Computed values

[r2SCAN] Ti3P [No. 86]: shear modulus = 87 GPa, Young's modulus = 220 GPa
[r2SCAN+rVV10] Sr3Cu2Sc2O5S2 [No. 139]: shear modulus = 52 GPa, Young's modulus = 133 GPa
[r2SCAN] In2WO6 [No. 19]: shear modulus = 62 GPa, Young's modulus = 164 GPa
[r2SCAN] Ni2Pd [I4/mmm]: shear modulus = 81 GPa, Young's modulus = 215 GPa
[r2SCAN] Hf7TaO16 [No. 1]: shear modulus = 116 GPa, Young's modulus = 297 GPa
[r2SCAN] ordered ZnSn0.5Ge0.5N2 [No. 7]: shear modulus = 84 GPa, Young's modulus = 216 GPa
[r2SCAN] Tb3Ir3Ga8 [No. 71]: shear modulus = 62 GPa, Young's modulus = 157 GPa
[r2SCAN+rVV10] CdIn4Sb4Se [No. 8]: shear modulus = 20 GPa, Young's modulus = 54 GPa
[r2SCAN] Nb3SbTe3 [No. 176]: shear modulus = 39 GPa, Young's modulus = 99 GPa
[r2SCAN+rVV10] Cs2AuBr5 [No. 123]: shear modulus = 7 GPa, Young's modulus = 17 GPa
[r2SCAN+rVV10] NiGaSn [No. 216]: shear modulus = 48 GPa, Young's modulus = 126 GPa
[r2SCAN+rVV10] Y2Sc2O [No. 123]: shear modulus = 48 GPa, Young's modulus = 117 GPa
[r2SCAN+rVV10] Cs3P2I9 [No. 164]: shear modulus = 10 GPa, Young's modulus = 24 GPa
[r2SCAN] Y2Al3Si [No. 166]: shear modulus = 74 GPa, Young's modulus = 174 GPa
[r2SCAN] Ni3PdSn4 [P21/m]: shear modulus = 48 GPa, Young's modulus = 128 GPa
[r2SCAN+rVV10] Bi2MgTiO6 [R3]: shear modulus = 50 GPa, Young's modulus = 129 GPa
[r2SCAN] SrTi2O5 [Pmmn]: shear modulus = 46 GPa, Young's modulus = 111 GPa
[r2SCAN] Mn5Fe3 [No. 65]: shear modulus = 66 GPa, Young's modulus = 168 GPa
[r2SCAN] L12 Cu3Au [Pm-3m]: shear modulus = 52 GPa, Young's modulus = 140 GPa [lab value: Cu3Au (fcc, Fm-3m): Young's modulus 114.74 GPa (polycrystal)]
[r2SCAN] ordered MnFe2Ge0.5Si0.5 [No. 166]: shear modulus = 79 GPa, Young's modulus = 200 GPa
[r2SCAN+rVV10] Rb4CaCl6 [R-3c]: shear modulus = 11 GPa, Young's modulus = 27 GPa
[r2SCAN] BaCoSi2 [Pmmn]: shear modulus = 33 GPa, Young's modulus = 86 GPa
[r2SCAN+U] Ni16Sn15AsO48 [R3]: shear modulus = 81 GPa, Young's modulus = 212 GPa
[r2SCAN] Cu5Sc5O13 [P1]: shear modulus = 63 GPa, Young's modulus = 165 GPa
[r2SCAN] chalcopyrite ZnSiAs2 [I-42d]: shear modulus = 49 GPa, Young's modulus = 121 GPa
[r2SCAN+rVV10] Sr4SnN4 [No. 2]: shear modulus = 34 GPa, Young's modulus = 88 GPa
[r2SCAN] Ba2Ag2Sn [No. 71]: shear modulus = 17 GPa, Young's modulus = 45 GPa
[r2SCAN+rVV10] anti-K2NiF4-type K4OBr2: shear modulus = 10 GPa, Young's modulus = 25 GPa
[r2SCAN+U] MgV2O5 [No. 63]: shear modulus = 42 GPa, Young's modulus = 111 GPa
[LDA] Ni2SnSe3 [No. 164]: shear modulus = 32 GPa, Young's modulus = 84 GPa
[r2SCAN] VMo4Si3 [No. 140]: shear modulus = 133 GPa, Young's modulus = 340 GPa
[PBEsol] Ti3Ge2 [No. 127]: shear modulus = 97 GPa, Young's modulus = 237 GPa